First-principles data

crystal  case  method  remark  result
interstitial H near the SiO2/Ge(001) interface  5.6 Å from interface 2 in a-SiO2, bonded to 1 O for q = +1 and to 1 Si for q = -1  TASK  one site in one model; one charge is only metastable; its depth differs with its charge; the same calculation in HSE06 missed its lab check  ε(+1/0) − E_VBM, Ge 1.87 eV
Sb-substituted Ge dangling-bond site (two Ge and one O back-bonds) near the Al2O3/Ge(001) interface  interface 1 (Al2O3 on the upper Ge(001) face), 0.8 Å into the Ge  hybrid DFT (HSE06)  one site in one model; one charge is only metastable; this method missed its lab check  ε(-1/-2) − E_VBM, Ge 0.70 eV
Ge vacancy near the HfO2/Ge(001) interface  in Ge, 1.8 Å from interface 1 (upper Ge(001) face in contact with HfO2), site coordinated by 4 Ge  DFT (r2SCAN)  one site in one model; one charge is only metastable; the defect moves or rebonds away from this site; includes a wider rearrangement of the stack; not converged with the cell's size; the same calculation in HSE06 missed its lab check  ε(+2/+1) − E_VBM, Ge 0.75 eV; ε(+2/-2) − E_VBM, Ge 0.58 eV
interstitial H near the GeO2/Ge(111) interface  d = 2.2 Å from interface 1 into a-GeO2, bonding: 1 O (q = +1), 1 O (q = -1)  DFT (r2SCAN)  one site in one model; one charge is only metastable; includes a wider rearrangement of the stack; the H stays a proton, with its electrons on the stack's own atoms; the same calculation in HSE06 missed its lab check  ε(+1/-1) − E_VBM, Ge 0.36 eV
V_Si near the pseudomorphic Ge/Si(001) interface  depth 7.5 Å in Si (interface 1), site coordinated by 4 Si  DFT (r2SCAN)  one site in one model; one charge is only metastable; the same calculation in HSE06 missed its lab check  ε(0/-1) − E_VBM, Ge -0.36 eV; ε(-1/-2) − E_VBM, Ge -0.27 eV